Calculated properties

With DFT-PBE, we obtain for NaLaAl2As2 [Pm, monoclinic] (remark: doubtful) an average electron effective mass of 0.40 m₀. With DFT-PBEsol, we obtain for SnZnSe2 [P3m1] an average electron effective mass of 0.38 m₀. With r2SCAN+D3(BJ), we obtain for LiAgH2O2 [Pma2, orthorhombic] (at 6 GPa) an average electron effective mass of 0.63 m₀. With DFT-PBEsol, we obtain for spinel ZnIn2O4 [Fd-3m] an average electron effective mass of 0.18 m₀. With DFT-PBE, we obtain for K2SnCl6 [Fm-3m, cubic] (+2.4% uniaxial strain along [110]) an average electron effective mass of 0.40 m₀. Calculations on Lu3CuS3Te2 [P-62m, hexagonal] (+1.5% biaxial strain in the (10-10) plane) with PBEsol+D3 yield an average electron effective mass of 0.59 m₀. With PBE+D3(BJ), we obtain for GaAlP2 [R3m] (+3% biaxial strain in the (11-20) plane, other dimensions held) an average electron effective mass of 0.12 m₀. With DFT-PBEsol, we obtain for HgMgS2 [P3m1, trigonal] an average electron effective mass of 0.11 m₀. Calculations on a two-dimensional crystal of Bi2InSbTe6 with DFT (r2SCAN) yield an average electron effective mass of 0.33 m₀. With DFT (r2SCAN), we obtain for ScInAlN3 [Imm2] an average electron effective mass of 0.56 m₀. With SCAN, we obtain for Lu2TaNbO8 [P2] an average electron effective mass of 3.71 m₀. With DFT (r2SCAN), we obtain for Sc2AlN3 [Immm, orthorhombic] (+3% biaxial strain in the (001) plane) (remark: doubtful) an average electron effective mass of 0.36 m₀.